Q: What does r2SCAN, of the electrons alone, at long wavelengths give for BaSnS2 (P21/c, monoclinic)?
A: The optical anisotropy Δn is 0.112 and the refraction index is 2.546.

Q: What does r2SCAN, of the electrons alone, at long wavelengths give for LiAuS2 (P42/mmc)?
A: The optical anisotropy Δn is 0.268 and the refraction index is 2.779.